[HSE06-D3(BJ)//r2SCAN+rVV10] NH2/H-terminated AlN(10-10) (one NH2 per surface Al, one H per surface N), etch step *Al + *NH + HF(g) + NH3(g) → *Al-F + *NH-H + NH3(g) (HF splitting its H-F bond over Al and NH, with NH3 as the proton's relay), 0.93 nm² slab model (remark: not checked against measurements): co-adsorption energy of both molecules before reaction (negative if bound) = -1.10 eV
[DFT-r2SCAN] zinc-blende SiGe (F-43m), Zn on Si's site, an ordered alloy, net spin 2 μB at charge 0 and 1 μB at charge -1 (remark: the spin is unsure; depends on the cell's size; from an extrapolated curve; such barriers missed their lab check, and real ones can be far lower): classical capture barrier from the configuration-coordinate curves (hole capture at charge -1) = 0.12 eV, Marcus capture barrier (hole capture at charge -1) = 0.09 eV
[PBE0-D3(BJ)//ωB97X-D3(BJ)] protonolysis reaction MoO2(NH2)Br(g) + NH3(g) → MoO2(NH2)2(g) + HBr(g) (remark: the same calculation in ωB97M-V missed its lab check on activation energies; the saddle lies below the separated products): activation enthalpy at 298 K (from separated reactants, singlet path) = 44.3 kJ/mol
[HSE06 on r2SCAN geometries] a-InZnO (In:Zn = 2:1), O atom (bonded to 3 In and 1 Zn at 1.96 to 2.23 Å), pristine, quenched model 5 (remark: such values missed their lab check; a learned potential made the glass): quadrupole coupling C_Q of ¹⁷O = 3.04 MHz
[PBEsol + harmonic transition-state theory on rescaled r2SCAN geometries and vibrations] Ta (#136), interstitial sulfur (S_i) diffusion, along the [001] axis of maximum diffusivity (remark: not checked against measurements): log10 of the diffusivity in m²/s (100 °C) = -20.2, log10 of the diffusivity in m²/s (400 °C) = -14.0, log10 of the diffusivity in m²/s (800 °C) = -11.1, activation energy of diffusion (Arrhenius slope at 400 °C) = 1.02 eV, log10 of the diffusion prefactor D0 in m²/s (400 °C) = -6.4
[HSE06-D3//r2SCAN+rVV10] GaEt3 adsorbed on 4H-SiC(0001), with one H on each top Si atom, adsorbed without dissociation, 1.02/nm² (remark: not checked against measurements): adsorption energy (negative if bound) = -0.76 eV
[ωB97M-V/SMD//B3LYP-D4] aqueous reaction H3PO4 + Al(OH)2(NHAlF2(H2O))(H2O) → P(O)(OH)2(OAlF2(H2O)) + Al(OH)2(NH2)(H2O), un-ionized molecules at 1 M in pure water, without explicit solvation (remark: checked against only a few measurements): Gibbs energy of reaction at 25 °C = -62.8 kJ/mol, electronic energy of reaction = -64.0 kJ/mol
[HSE06 at r2SCAN's lattice] wurtzite ZnO (P63mc), Ag on Zn's site next to Si on Zn's site, charge +2, C1 symmetry, local vibrational mode: the highest of 4, mainly a stretch of O-Si (remark: its lab check passed, but had no case like this): harmonic wavenumber = 906 cm-1
[HSE06 on r2SCAN geometries] F-doped cubic SrTiO3 (Pm-3m) with 2.08% of the O sites substituted (1.0×10²¹ cm⁻³), periodic neutral impurities, r2SCAN lattice of the undoped host, spin-orbit coupling neglected (remark: this method missed its lab check; forms that distort the whole host were lower): calculated change in the band gap (undoped host with as many electrons in jellium) = 0.056 eV, optical effective mass (undoped host with as many electrons in jellium) = 0.682 m_e, unscreened plasma energy (undoped host with as many electrons in jellium) = 1.46 eV
[PBEsol ΔSCF on r2SCAN geometries] cubic BAs (#216), boron-site bismuth (BiB), charge +2, atom: Bi with 4 As at 2.51 Å, part of the defect (remark: such values missed their lab check, which had only other elements; one k-point can split like atoms by about 0.3 eV; the frozen core may make Bi's shifts too large; less sure, as charge may have moved towards the hole): core-level Bi 4f binding-energy shift (relative to Bi on B's site at charge 0) = 1.77 eV
[optB88-vdW//rev-vdW-DF2] reaction RuCl2(CO)3(g) + 5/2 AlH(CH3)2(g) → RuAl(s) + 5/4 Al(CH3)2Cl(g) + 1/4 AlCl3(g) + 3 CO(g) + 5/2 CH4(g) (remark: this method missed its lab check, putting depositions too far uphill): electronic reaction energy = -3.95 eV, reaction free energy with each gas at 1 bar (200 °C) = -5.64 eV, reaction free energy with each gas at 1 bar (300 °C) = -6.01 eV, reaction free energy with each gas at 1 bar (400 °C) = -6.37 eV
[LAK on r2SCAN geometries] Fd-3m diamond containing 2.8×10²¹ cm⁻³ of substitutional Ga (1.56% of all C sites), periodic neutral impurities, r2SCAN lattice of the undoped host, spin-orbit coupling neglected (remark: not checked against measurements; its carriers are neither clearly free nor bound): shift of the conduction band edge on doping (aligned at the host's cores) = 0.080 eV, spectral weight kept by the conduction band edge = 92 %, share of the conduction band edge on Ga = 2.5 %, spin splitting of the conduction band edge (minority minus majority) = 0.004 eV
[HSE06-D3(BJ)//r2SCAN+rVV10] bare monoclinic HfO2(-111), reaction CCTBA → CO* + C11H10Co2O5* (dissociative adsorption), 1.31 nm² cell (remark: not checked against measurements; a more strongly bound state lies off this path): adsorption energy before reaction (negative if bound) = -1.32 eV
[CCSD(T)//ωB97X-D3(BJ)] gas-phase ion-pair formation e⁻ + Si(NMe2)2(OH) → Si(NMe2)(OH)⁺ + NMe2⁻ + e⁻ (remark: not checked against measurements): thermochemical threshold energy at 0 K = 9.65 eV
[PBEsol on r2SCAN+rVV10 geometries] ferroelectric Pca2_1 Hf0.5Zr0.5O2(001) film sandwiched between Ti-terminated TiN(111) electrodes under short-circuit conditions, thickness 8 cation planes, ordered alloy, rock-salt TiN strained to the film's in-plane lattice, abrupt single-domain, P relative to the cubic fluorite reference, Mo in place of the metal of the top interface's first electrode plane, P oriented toward the top interface (remark: not checked against measurements): out-of-plane electric field in the film (negative if it opposes the polarization) = 5.1 MV/cm
[r2SCAN+rVV10 on rev-vdW-DF2 geometries] bare TiN(100), ordered monolayer of the carboxylic acid C12H22O2 (R-COOH → RCOO* + ½ H2, R = undec-10-enyl) (remark: this kind of calculation missed its lab check): packing density with the lowest energy per molecule (out of 3.2, 3.74 and 4.48) = 4.48 molecules/nm²
[RPBE-D3(0) on r2SCAN+rVV10 geometries] one O atom on free-standing graphene with a six-atom hole (one ring) whose 6 rim atoms are replaced by O (remark: r2SCAN+rVV10 missed the one such barrier measured; the top is that of leaving the landing site, not of the opening itself; assumes that the spin changes freely; changing places with one of the sheet's atoms may be far easier; partly strain, at r2SCAN+rVV10's lattice constant): barrier to pass through the sheet from where it lands = 3.04 eV
[binary-encounter-Bethe (BEB) theory on G0W0 levels//ωB97X-D3(BJ)] gaseous ZrS, name: zirconium monosulfide (remark: not checked against measurements; a ground state's spin is unsure; spin-contaminated): total electron-impact ionization cross section at 50 eV = 11.3 Å², total electron-impact ionization cross section at 70 eV = 11.0 Å², total electron-impact ionization cross section at 100 eV = 10.0 Å², total electron-impact ionization cross section at 200 eV = 7.31 Å², total electron-impact ionization cross section at 500 eV = 4.04 Å², total electron-impact ionization cross section at 1000 eV = 2.39 Å²
[G0W0@ωB97X-D3(BJ)//ωB97X-D3(BJ)] gaseous YCl2(SH), name: dichloro(sulfanyl)yttrium (remark: not checked against measurements): binding energy of occupied level 7 (counted from the highest, with levels of like energy grouped) = 14.0 eV, binding energy of occupied level 8 (counted from the highest, with levels of like energy grouped) = 21.8 eV, binding energy of occupied level 9 (counted from the highest, with levels of like energy grouped) = 24.1 eV, binding energy of occupied level 10 (counted from the highest, with levels of like energy grouped) = 34.0 eV
[r2SCAN-D4/SMD//B3LYP-D4] HF2⁻-mediated Sn–O bond cleavage in the SnF3-OSi(OH)3 cluster model of tin silicate in aqueous solution, 3 additional explicit water molecules, 1 M etchant, pathway in which the metal first binds the incoming group (remark: this method missed its lab check; the metal has fewer neighbors than in many solids, so may react far more easily than its film; the metal may hold too few waters; ωB97M-V's barriers on metals are below measured ones; forms with a further bridge, which can be much lower, were left out): Gibbs energy barrier at 25 °C (largest rise from the reactants or any minimum reached first) = 54.8 kJ/mol, log10 of the Eyring rate per bond in s⁻¹ (25 °C, 1 mol/L of etchant) = 3.2
[DFT-r2SCAN] a-GaZnO (Ga:Zn = 2:1), O atom (neighbours Ga at 1.80 Å (which has 4 O), Ga at 1.85 Å (4 O), Zn at 1.97 Å (4 O); 2.37 Å from the defect) at an O vacancy (charge +1; the missing O was bonded to 2 Ga and 1 Zn; nearest metals Ga at 1.7 Å, Zn at 2.3 Å, Ga at 3.1 Å, Ga at 3.3 Å and Ga at 3.4 Å) (remark: not checked against measurements; a learned potential made the glass; it may ionize in a larger cell; this form is never the stable one in HSE06): isotropic ¹⁷O hyperfine coupling = -96.0 MHz, principal ¹⁷O hyperfine value (smallest in size) = -85.0 MHz, principal ¹⁷O hyperfine value (middle in size) = -86.0 MHz, principal ¹⁷O hyperfine value (largest in size) = -118 MHz
[DFT-HSE06] HfSiO4 (#141), silicon-site phosphorus adjacent to a silicon monovacancy (PSi–VSi), charge 0, spin 1/2, about C1 symmetry, nucleus: O with 1 Si at 1.63 Å and 2 Hf at 2.13 to 2.23 Å, 2.66 Å from the atom with the most spin: isotropic ¹⁷O hyperfine coupling a = -6.76 MHz, axial ¹⁷O hyperfine coupling b (A∥ = a + 2b) = -3.23 MHz, net spin on the atom (in its Voronoi cell) = 0.016 electrons, net s spin on the atom (in its PAW sphere) = 0.001 electrons, net p spin on the atom (in its PAW sphere) = 0.014 electrons
[DFT-r2SCAN] AlSb (F-43m) with Zn replacing 1.56% of the Al atoms (2.7×10²⁰ cm⁻³), periodic dopant array, charge state q = 0, cell fixed to the undoped r2SCAN+rVV10 lattice, no SOC (remark: the same calculation in HSE06 missed its lab check): optical effective mass of the holes = 0.411 m_e, unscreened plasma energy = 0.947 eV
[DFT-r2SCAN] amorphous In-Ga-Zn-O (In:Ga:Zn = 2:1:2), O atom (bonded to 2 In and 2 Zn at 1.99 to 2.19 Å), pristine, quenched model 6 (remark: such values missed their lab check; a learned potential made the glass): quadrupole coupling C_Q of ¹⁷O = 1.64 MHz, field-gradient asymmetry η = 0.56
[harmonic transition-state theory on optB88-vdW//rev-vdW-DF2] reaction Ir(MeCp)(cod)* → Ir(cyclo[CCH2CH2CHCHCH2CH2CH])(MeCp)* + H* on Ir(100), cod: 1,5-cyclooctadiene (remark: the same calculation in rev-vdW-DF2 missed its lab check on barriers): log10 of the forward rate constant in s⁻¹ (200 °C) = 7.9, log10 of the forward rate constant in s⁻¹ (300 °C) = 8.8, log10 of the forward rate constant in s⁻¹ (400 °C) = 9.5, log10 of the reaction probability per collision from the gas (300 °C) = 0.0
[DFT-PBEsol] bare Cu(111), band of the symmetric Cu-O stretch of O bonded to three Cu (mixed with the antisymmetric Ru-O stretch of O bonded to three Cu and Ru; one mode per cell) at the reacting site after the step RuO4 → RuO3* + O*, 0.9 nm² cell (remark: not checked against measurements; the product may have lower forms): infrared intensity (per cell, field normal to the surface) = 3.0 km/mol
[DFT-r2SCAN] a-GaZnO (Ga:Zn = 5:1), O atom (bonded to 3 Ga; 3.43 Å from the defect) at an O vacancy (charge +2; the missing O was bonded to 3 Ga; nearest metals Ga at 2.3 Å, Ga at 2.3 Å, Ga at 2.9 Å, Ga at 3.0 Å and Zn at 3.3 Å) (remark: such values missed their lab check; a learned potential made the glass; includes a lasting rearrangement of the glass): quadrupole coupling C_Q of ¹⁷O = 6.63 MHz, field-gradient asymmetry η = 0.55
[DFT-HSE06] gallium arsenide (GaAs), gallium-site gold (AuGa), charge 0, spin 1, about C3v symmetry, nucleus: Ga with 4 As at 2.45 to 2.47 Å, 3.99 Å from the atom with the most spin, mean of 6 alike (remark: the ground state is unsure; sensitive to the k-mesh; the isotropic part lacks core polarization): principal ⁶⁹Ga hyperfine value (smallest in size) = -2.30 MHz, principal ⁶⁹Ga hyperfine value (middle in size) = -10.6 MHz, principal ⁶⁹Ga hyperfine value (largest in size) = -11.4 MHz
[r2SCAN-D4/SMD//B3LYP-D4] aqueous-phase Si–Sb bond cleavage of Si(OH)3–SbH2 by the OH⁻ anion (cluster model of Si doped with Sb), 3 additional explicit H₂O, etchant at 1 mol L⁻¹, associative reaction path (remark: this method missed its lab check; the change with temperature is unreliable): log10 of the Eyring rate per bond in s⁻¹ (80 °C, 1 mol/L of etchant) = 4.8
[RPBE ΔSCF on r2SCAN+rVV10 geometries] clean (111) surface of aluminum, Sn atom (bonded to 2 N, and to Al of the surface) of intact adsorbed Sn(NMe2)4, adsorption density 0.91 nm⁻² (remark: not checked against measurements; partly dissociated, with a bond stretched by over 18%; at best metastable, as a reacted form is lower): core-level Sn 3d5/2 binding-energy shift (relative to Sn bonded to 4 N in gaseous Sn(NMe2)4, after adding the adsorbate-free surface's work function) = -2.08 eV
[transition-state theory on r2SCAN+rVV10] SiO2 (amorphous, ordinary density, from bond switching), one NO molecule (remark: not checked against measurements; the glass is a bond-switching model; the search can miss sites where the gas takes an electron or reacts; uncertain by an order of magnitude or more; a real film may be far more permeable; in some cells one of the path's saddles is unconfirmed, so the barrier may be too low): log10 of the permeability in mol/(m s Pa) (dilute gas, 25 °C, median over 5 cells) = -22.8, log10 of the permeability in mol/(m s Pa) (dilute gas, 200 °C, median over 5 cells) = -20.1, log10 of the permeability in mol/(m s Pa) (dilute gas, 400 °C, median over 5 cells) = -18.7, log10 of the permeability in mol/(m s Pa) (dilute gas, 900 °C, median over 5 cells) = -17.1
[binary-encounter-Bethe (BEB) theory on G0W0 levels//ωB97X-D3(BJ)] gaseous MoCl2(CO), name: carbonyldichloromolybdenum (remark: not checked against measurements; a ground state's spin is unsure): electron-impact ionization rate coefficient (Maxwellian electrons, kT = 2 eV) = 5e-16 m³/s, electron-impact ionization rate coefficient (Maxwellian electrons, kT = 3 eV) = 3.9e-15 m³/s, electron-impact ionization rate coefficient (Maxwellian electrons, kT = 5 eV) = 2.4e-14 m³/s, electron-impact ionization rate coefficient (Maxwellian electrons, kT = 10 eV) = 1.1e-13 m³/s